Calculated properties

Compound	Space group	Functional	Result
zinc-blende InSb	F-43m	r2SCAN+rVV10	In-projected mean phonon frequency 114 cm⁻¹; Sb-projected mean phonon frequency 122 cm⁻¹
YH2Br	P-3m1	r2SCAN+rVV10	Y-projected mean phonon frequency 167 cm⁻¹; H-projected mean phonon frequency 1002 cm⁻¹; Br-projected mean phonon frequency 123 cm⁻¹
BaBiAlO$_{4}$	No. 11	r²SCAN	Ba-projected mean phonon frequency 96 cm⁻¹; Bi-projected mean phonon frequency 108 cm⁻¹; Al-projected mean phonon frequency 475 cm⁻¹; O-projected mean phonon frequency 402 cm⁻¹
ZnMnAl$_{4}$Se$_{8}$	No. 81	r2SCAN+rVV10	Zn-projected mean phonon frequency 141 cm⁻¹; Mn-projected mean phonon frequency 167 cm⁻¹; Al-projected mean phonon frequency 314 cm⁻¹; Se-projected mean phonon frequency 150 cm⁻¹
Y$_{5}$AgSe$_{8}$	No. 216	r2SCAN+rVV10	Ag-projected mean phonon frequency 74 cm⁻¹; Y-projected mean phonon frequency 143 cm⁻¹; Se-projected mean phonon frequency 136 cm⁻¹
EuCl$_{3}$	No. 11	r2SCAN+rVV10	Eu-projected mean phonon frequency 93 cm⁻¹; Cl-projected mean phonon frequency 170 cm⁻¹
NaBr·2H$_{2}$O	No. 14	r2SCAN+rVV10	Na-projected mean phonon frequency 180 cm⁻¹; O-projected mean phonon frequency 356 cm⁻¹; H-projected mean phonon frequency 1637 cm⁻¹; Br-projected mean phonon frequency 80 cm⁻¹
AgHg$_{2}$InS$_{4}$	No. 121	r2SCAN+rVV10	Ag-projected mean phonon frequency 70 cm⁻¹; Hg-projected mean phonon frequency 54 cm⁻¹; In-projected mean phonon frequency 123 cm⁻¹; S-projected mean phonon frequency 245 cm⁻¹
HfS$_{2}$	No. 166	r2SCAN+rVV10	Hf-projected mean phonon frequency 111 cm⁻¹; S-projected mean phonon frequency 264 cm⁻¹
NaHoP$_{2}$O$_{7}$	No. 14	r²SCAN	Na-projected mean phonon frequency 162 cm⁻¹; Ho-projected mean phonon frequency 135 cm⁻¹; P-projected mean phonon frequency 650 cm⁻¹; O-projected mean phonon frequency 511 cm⁻¹
Sr$_{2}$Cu$_{2}$O$_{5}$	No. 55	r²SCAN	Sr-projected mean phonon frequency 142 cm⁻¹; Cu-projected mean phonon frequency 242 cm⁻¹; O-projected mean phonon frequency 351 cm⁻¹
ZrSiTe	No. 129	r2SCAN+rVV10	Zr-projected mean phonon frequency 182 cm⁻¹; Si-projected mean phonon frequency 272 cm⁻¹; Te-projected mean phonon frequency 120 cm⁻¹
SrHfTeO6	P-31c	r²SCAN	Sr-projected mean phonon frequency 125 cm⁻¹; Hf-projected mean phonon frequency 155 cm⁻¹; Te-projected mean phonon frequency 258 cm⁻¹; O-projected mean phonon frequency 455 cm⁻¹
Ag2NiInF8	P2/m	r2SCAN+U	⟨ω$_{ph}$⟩ 226 cm⁻¹; Debye characteristic temperature from the first moment of the phonon spectrum 433 K; largest frequency gap in the phonon band structure 17 cm⁻¹; zero-point vibrational energy (ZPVE) 42.0 meV/atom; constant-volume specific heat (Cv, 298 K) 0.490 kJ/(kg K)
gamma-NaFeO$_{2}$	-	r2SCAN+U	Na-projected mean phonon frequency 196 cm⁻¹; Fe-projected mean phonon frequency 275 cm⁻¹; O-projected mean phonon frequency 413 cm⁻¹
strontianite (SrCO$_{3}$)	-	r²SCAN	Sr-projected mean phonon frequency 136 cm⁻¹; C-projected mean phonon frequency 1011 cm⁻¹; O-projected mean phonon frequency 492 cm⁻¹
Ca$_{5}$Te$_{4}$S	No. 71	r2SCAN+rVV10	Ca-projected mean phonon frequency 162 cm⁻¹; Te-projected mean phonon frequency 97 cm⁻¹; S-projected mean phonon frequency 171 cm⁻¹
cobaltkieserite (CoSO$_{4}$·H$_{2}$O)	-	r2SCAN+U	Co-projected mean phonon frequency 202 cm⁻¹; H-projected mean phonon frequency 1699 cm⁻¹; S-projected mean phonon frequency 686 cm⁻¹; O-projected mean phonon frequency 503 cm⁻¹
Magnéli phase Ti$_{7}$O$_{13}$	-	r2SCAN+U	Ti-projected mean phonon frequency 290 cm⁻¹; O-projected mean phonon frequency 433 cm⁻¹
BaCuF5	Immm	r²SCAN	Ba-projected mean phonon frequency 86 cm⁻¹; Cu-projected mean phonon frequency 294 cm⁻¹; F-projected mean phonon frequency 285 cm⁻¹
MgGaRhO$_{4}$	No. 91	r²SCAN	Mg-projected mean phonon frequency 337 cm⁻¹; Ga-projected mean phonon frequency 236 cm⁻¹; Rh-projected mean phonon frequency 267 cm⁻¹; O-projected mean phonon frequency 487 cm⁻¹
Cu$_{2}$HgGeTe$_{3}$S	No. 8	r2SCAN+rVV10	Cu-projected mean phonon frequency 122 cm⁻¹; Hg-projected mean phonon frequency 59 cm⁻¹; Ge-projected mean phonon frequency 179 cm⁻¹; Te-projected mean phonon frequency 116 cm⁻¹; S-projected mean phonon frequency 251 cm⁻¹
Ba3GaN3	P63/m	r²SCAN	Ba-projected mean phonon frequency 93 cm⁻¹; Ga-projected mean phonon frequency 207 cm⁻¹; N-projected mean phonon frequency 353 cm⁻¹
Cr$_{2}$(SO$_{4}$)$_{3}$	No. 148	r2SCAN+U	Cr-projected mean phonon frequency 311 cm⁻¹; S-projected mean phonon frequency 697 cm⁻¹; O-projected mean phonon frequency 531 cm⁻¹
Zn(H$_{2}$PO$_{2}$)$_{2}$	No. 51	r2SCAN+rVV10	Zn-projected mean phonon frequency 171 cm⁻¹; H-projected mean phonon frequency 1382 cm⁻¹; P-projected mean phonon frequency 494 cm⁻¹; O-projected mean phonon frequency 469 cm⁻¹
ScNiSi	Pnma	r²SCAN	Sc-projected mean phonon frequency 213 cm⁻¹; Ni-projected mean phonon frequency 174 cm⁻¹; Si-projected mean phonon frequency 303 cm⁻¹
Ba3NiIr2O9	P63/mmc	r2SCAN+U	⟨ω$_{ph}$⟩ 283 cm⁻¹; Debye characteristic temperature from the first moment of the phonon spectrum 542 K; largest frequency gap in the phonon band structure 82 cm⁻¹; zero-point vibrational energy (ZPVE) 52.6 meV/atom; constant-volume specific heat (Cv, 298 K) 0.311 kJ/(kg K)
NiVO$_{4}$	No. 12	r2SCAN+U	Ni-projected mean phonon frequency 288 cm⁻¹; V-projected mean phonon frequency 360 cm⁻¹; O-projected mean phonon frequency 442 cm⁻¹
AgInTeSe	R3m	r2SCAN+rVV10	Ag-projected mean phonon frequency 88 cm⁻¹; In-projected mean phonon frequency 102 cm⁻¹; Te-projected mean phonon frequency 113 cm⁻¹; Se-projected mean phonon frequency 123 cm⁻¹
La$_{2}$(SeO$_{4}$)$_{3}$	No. 167	r²SCAN	La-projected mean phonon frequency 134 cm⁻¹; Se-projected mean phonon frequency 344 cm⁻¹; O-projected mean phonon frequency 412 cm⁻¹
Ag$_{6}$SbF$_{12}$	No. 148	r²SCAN	⟨ω$_{ph}$⟩ 197 cm⁻¹; Debye characteristic temperature from the first moment of the phonon spectrum 379 K; largest frequency gap in the phonon band structure 172 cm⁻¹; zero-point vibrational energy (ZPVE) 36.7 meV/atom; constant-volume specific heat (Cv, 298 K) 0.427 kJ/(kg K)
NdBO3	Pnma	r²SCAN	Nd-projected mean phonon frequency 135 cm⁻¹; B-projected mean phonon frequency 919 cm⁻¹; O-projected mean phonon frequency 478 cm⁻¹